At the DFT (LDA) level, tetragonal CsPb2F5 in I4/mmm shows a lowest q = 0 optical phonon frequency ν_opt (minus sign if imaginary) of 47.91 1/cm.
At the DFT-r2SCAN level, triclinic NbMoCo in P1 (remark: doubtful: it includes the strain energy of another functional's geometry) shows a total-energy difference E − E(ordered I4mm) of 63.04 meV atom⁻¹.
According to MACE-MPA-0 (machine-learned potential), trigonal Pd9AuSn2 in P-3m1 has a volume per atom of 16.4 Å3/atom.
At the DFT-PBEsol level, TiAl6 in C2/m shows a volume per atom of 16.2 Å3/atom.
According to DFT-r2SCAN, monoclinic Mn2TaS4 in C2/m (remark: doubtful: it relaxed to a cell whose proportions differ from the given one's by over 8%) has a volume per atom of 18.4 Å3/atom.
According to DFT-PBEsol, tetragonal MoIr8 in I4/mmm (remark: without LO-TO splitting) has a highest optical phonon frequency at Γ of 226 1/cm.
At the DFT-HSE06 level, orthorhombic Cu2ZnGeS4 in Ama2 (remark: doubtful: it includes the strain energy of another functional's geometry) shows an enthalpy of formation of -0.43 eV/atom.
According to MACE-MPA-0 (machine-learned potential), monoclinic Sc2Ga2SnO8 in C2/m has a volume per atom of 12.1 Å3/atom.